Calculated properties

Task: estimate the r2SCAN+D3(BJ) result for a freestanding sheet of monoclinic Mo3S4SeTe [Cm] (1-layer).
Answer: ⟨d_NN⟩ 2.445 Å, thickness excluding van der Waals radii 3.694 Å, a 3.253 Å and cell parameter along the b axis 16.79 Å

Q: What does DFT-HSE06 give for a (11-20)-oriented trigonal ordered InAs0.75Sb0.25 surface [P3m1] (11.1 Å slab)?
A: The calculated electronic band gap is 1.10 eV.

Task: estimate the BLYP result for a neutral Sr vacancy in SrSnP [P4/nmm] (24-atom cell) (remark: doubtful: the average over energy may be far from the value at the Fermi level itself, and can even change the other way).
Answer: DOS within ~0.4 eV of E_F 0.326 states/eV per atom

Q: What does PBE+D3(BJ) give for a freestanding sheet of monoclinic ordered Cd0.5Zn0.5Cl2 [C2/m] (1-layer)?
A: The IP is 7.83 eV.